[r2SCAN+rVV10] amorphous CaMgSi2O6, one He atom, at one cell's lowest site, centred 2.39 Å from the nearest atom of the undisturbed glass, closest contact He to Ca 2.43 Å, at rest (remark: a learned potential made the glass): QTAIM charge of He = -0.02 e, maximum host-atom displacement = 0.08 Å, strain energy of the glass network = 0.01 eV